Simulation summary

| formula | space group | system | functional | remark | result | experiment |
|---|---|---|---|---|---|---|
| orthorhombic Au2Cu | Pnma | (010) surface plane, 8.0 Å thin film | WC | doubtful | electronic density of states near the Fermi level (within about 0.2 eV) 0.336 states/eV per atom | - |
| monoclinic Fe2MnNi5Pt2 | C2/m | neutral antisite Pt on the Ni sublattice (PtNi) (next to 4 Fe, 3 Mn, 4 Ni and 1 Pt), 30-site supercell, all Δμ = 0 relative to the elemental phases | MACE-MPA-0 (machine-learned potential) | - | ΔEf -0.32 eV | - |
| triclinic As2In6P3Sb | P1 | neutral In vacancy defect (VIn) (site 6 of 6), 36-atom host supercell | r2SCAN meta-GGA | - | average outward relaxation of the first-neighbor shell around the defect -0.651 Å; greatest distance moved by any host atom 2.312 Å | - |
| Hf4ZrTiN6 | P3 | neutral Ti-on-Hf antisite (site 1 of 2), 36-atom cell | r2SCAN meta-GGA | - | electronic density of states near the Fermi level (within about 0.4 eV) 0.288 states/eV per atom | - |
| cubic Co6NiTi | Fm-3m | - | r2SCAN meta-GGA | doubtful | electronic density of states near the Fermi level (within about 0.4 eV) 0.870 states/eV per atom; spin polarization around the Fermi energy -71.85 %; maximum site-projected spin moment 1.644 Bohr magnetons; mixing enthalpy with respect to Pm-3m TiCo3 and Pm-3m NiCo3 60.03 meV per atom | - |
| tetragonal B2CoCr2 | P4/mbm | - | HSE06 hybrid DFT | - | electronic density of states near the Fermi level (within about 0.2 eV) 0.135 states/eV per atom; spin polarization around the Fermi energy 23.50 %; maximum site-projected spin moment 1.961 Bohr magnetons | - |
| monoclinic Cs3Pd2RbSe4 | Cm | - | HSE06 hybrid DFT | - | K0 27 GPa | - |
| ScHfRuIr | Imm2 | - | HSE06 hybrid DFT | - | mean atomic volume 16.7 Å3/atom | - |
| Ni2Se3 | R-3c | (10-11) surface, 5.0 Å film | HISS | - | work function Φ 5.65 eV | - |
| cubic HfInNiPt | F-43m | - | DFT (PBEsol) | without LO-TO splitting | ω_max(Γ) 162 cm-1 | - |
| Co4Ni2Cu | P3m1 | - | r2SCAN meta-GGA | - | heat of formation 0.01 eV/atom | - |
| RhNi2Te6 | P-31m | - | PBEsol+DMFT | - | highest long-lived on-site d-electron moment in the paramagnetic (PM) phase 0.053 Bohr magnetons; max. d-shell μ_inst 1.141 Bohr magnetons; quasiparticle mass enhancement 1/Z 1.086 | - |
| trigonal O6OsRuSr | P312 | - | mBEEF | doubtful: the gap is so narrow that the bands may be crossed or inverted | calculated electronic band gap 0.04 eV | - |
| RbFeS2O8 | P-3 | neutral S interstitial, 36-atom cell | r²SCAN+rVV10 | not the ground state | net spin magnetic moment per cell 15 Bohr magnetons; maximum site-projected spin moment 4.095 Bohr magnetons | - |
| trigonal NiSe | P-3m1 | two-dimensional structure, 4L | PBEsol+DMFT | - | highest long-lived on-site d-electron moment in the paramagnetic (PM) phase 0.113 Bohr magnetons; max. d-shell μ_inst 1.077 Bohr magnetons; quasiparticle mass enhancement 1/Z 1.341 | - |
| tetragonal La4Sr | I4/mmm | Ta-on-Sr substitution (TaSr), substitution level 1/5 | r2SCAN meta-GGA | - | electronic density of states near the Fermi level (within about 0.4 eV) 1.439 states/eV per atom | - |
| La2Ni2Ga | P4/mbm | (100) surface, 3.6 Å film | r2SCAN meta-GGA | doubtful | electronic density of states near the Fermi level (within about 0.2 eV) 0.658 states/eV per atom | - |
| rhombohedral InN7Sc5Y | R3m | Ti-on-Sc substitution (TiSc) (site 2 of 5), substitution level 1/15 | r2SCAN meta-GGA | doubtful | energy of substitution 0.67 eV | - |
| rhombohedral Co2NbNi | R-3m | - | DFT (PBEsol) | - | K0 245 GPa | - |
| trigonal ClH2I3Y2 | P3m1 | Br-on-Cl substitution (BrCl), substitution level 1/4 | r²SCAN+D3(BJ) | - | lattice parameter a 3.933 Å; unit-cell parameter c 14.96 Å; average distance from the dopant site to its 6 nearest neighbors 2.945 Å; change in average atomic volume 0.880 % | - |
| rhombohedral Cl6K2SnSr | R3 | - | DD-r²SCANH | - | calculated largest Eg near the Fermi energy 6.155 eV; calculated occupied-unoccupied gap 6.155 eV | - |
| NiAs-type AlP | P63/mmc | Si substituting for P, 4.17% Si | HSE06 hybrid DFT | - | electronic density of states near the Fermi level (within about 0.4 eV) 0.117 states/eV per atom | - |
| tetragonal Al2HfNb2 | P4/mbm | Ge-on-Al substitution (GeAl), substitution level 1/12 | DFT (PBEsol) | - | energy of substitution -1.12 eV | - |
| monoclinic Ag2Au6Mn | C2/m | (100) surface plane, 8.6 Å thin film | MS-B86bl | - | net magnetization 0.52 Bohr magnetons per atom | - |
| tetragonal Ba2Co2LaO8Ta | P4/mmm | neutral O vacancy defect (VO) (next to 2 Co), 28-atom host supercell | r²SCAN+rVV10 | - | electronic density of states near the Fermi level (within about 0.4 eV) 0.170 states/eV per atom; spin polarization around the Fermi energy -61.58 %; net spin magnetic moment per cell 9.699 Bohr magnetons; maximum site-projected spin moment 2.374 Bohr magnetons | - |
| rhombohedral La5NS4 | R-3m | (11-20) surface plane, 7.9 Å thin film | r²SCAN+SOC | - | work function Φ 2.03 eV | - |
| orthorhombic MoTaW2 | Pmmm | neutral W vacancy defect (VW) (next to 4 Mo and 4 W), 32-atom host supercell | BEEF-vdW | - | electronic density of states near the Fermi level (within about 0.4 eV) 0.608 states/eV per atom | - |
| SnSi5 | P3m1 | - | r2SCAN meta-GGA | - | electronic density of states near the Fermi level (within about 0.4 eV) 0.082 states/eV per atom | - |
| chalcopyrite AgAlS2 | - | Fe-on-Ag substitution (FeAg), substitution level 1/8 | HISS | doubtful | calculated largest Eg near the Fermi energy 2.071 eV | undoped AgAlS2 (chalcopyrite, I-42d): band gap = 3.13 eV |
| tetragonal CGe6Si3 | I-4m2 | Sn-on-C substitution (SnC), substitution level 1/5 | r2SCAN meta-GGA | - | lattice parameter a 3.849 Å; unit-cell parameter c 27.25 Å; average distance from the dopant site to its 4 nearest neighbors 2.655 Å; change in average atomic volume 2.939 % | - |
| lisiguangite (BiCuPtS3) | - | Cl-on-S substitution (ClS) (next to 1 Cu and 2 Pt), substitution level 1/24 | HSE06 hybrid DFT | - | calculated largest Eg near the Fermi energy 1.187 eV; calculated occupied-unoccupied gap 0.000 eV | - |
| monoclinic LiNa3O4 | Cm | - | DFT (PBEsol) | - | heat of formation -1.14 eV/atom | - |